First-principles data

ScHfTi2N4 in P63/mmc, #194 by r2SCAN meta-GGA → flat-surface absorptance averaged over the solar spectrum 43 %, plasmonic figure of merit −ε′/ε″ at 633 nm 0.95, optical reflectance for 633 nm light 65 %, variation of reflectance R with polarisation at 633 nm 16 points, ωp,mid/ωp,max (principal values) 0.85
MgCu2Si in P63/mmc by r2SCAN meta-GGA → flat-surface absorptance averaged over the solar spectrum 36 %, plasmonic figure of merit −ε′/ε″ at 250 nm 0.90, optical reflectance for 250 nm light 59 %, daylight transmittance at a film thickness of 10 nm 27 %, variation of reflectance R with polarisation at 250 nm 17 points, ωp,mid/ωp,max (principal values) 1
CaTl2Pb in P4mm, #99 by r2SCAN meta-GGA → flat-surface absorptance averaged over the solar spectrum 16 %, plasmonic figure of merit −ε′/ε″ at 532 nm 1.90, optical reflectance for 532 nm light 80 %, daylight transmittance at a film thickness of 10 nm 30 %, variation of reflectance R with polarisation at 532 nm 1 points, ωp,mid/ωp,max (principal values) 0.89
SrAlSi in P-6m2, #187 by r2SCAN meta-GGA → flat-surface absorptance averaged over the solar spectrum 58 %, plasmonic figure of merit −ε′/ε″ at 300 nm 0.35, optical reflectance for 300 nm light 55 %, daylight transmittance at a film thickness of 10 nm 42 %
Zr5Te4 in I4/m, #87 by r2SCAN+rVV10 → flat-surface absorptance averaged over the solar spectrum 50 %, plasmonic figure of merit −ε′/ε″ at 1064 nm 0.05, optical reflectance for 1064 nm light 58 %, daylight transmittance at a film thickness of 10 nm 40 %, variation of reflectance R with polarisation at 1064 nm 4 points, ωp,mid/ωp,max (principal values) 1
BaInAl3 in I4mm, #107 by r2SCAN meta-GGA → flat-surface absorptance averaged over the solar spectrum 40 %, plasmonic figure of merit −ε′/ε″ at 250 nm 1.32, optical reflectance for 250 nm light 66 %, daylight transmittance at a film thickness of 10 nm 13 %, variation of reflectance R with polarisation at 250 nm 4 points, ωp,mid/ωp,max (principal values) 1
Mo3Ir4Sn8 in P-3m1, #164 by r2SCAN meta-GGA → flat-surface absorptance averaged over the solar spectrum 45 %, plasmonic figure of merit −ε′/ε″ at 633 nm 0.00, optical reflectance for 633 nm light 49 %, daylight transmittance at a film thickness of 10 nm 24 %, variation of reflectance R with polarisation at 633 nm 2 points, ωp,mid/ωp,max (principal values) 1
NaPt3AlGe in Imm2, #44 by r2SCAN meta-GGA → flat-surface absorptance averaged over the solar spectrum 44 %, plasmonic figure of merit −ε′/ε″ at 633 nm 0.08, optical reflectance for 633 nm light 54 %, daylight transmittance at a film thickness of 10 nm 26 %